According to PET-OMat-S (machine-learned potential), NiSbSn in R-3m has a bulk elastic modulus of 77 GPa.
According to rVV10, C2H9N5S7 in P-1 has a bulk elastic modulus of 16 GPa.
According to PET-OMAD-S (machine-learned potential), InGa2Al4P7 in Imm2 has a bulk elastic modulus of 79 GPa.
According to PET-OMat-S (machine-learned potential), Ta2TiVO8 in Cmmm has a bulk elastic modulus of 207 GPa.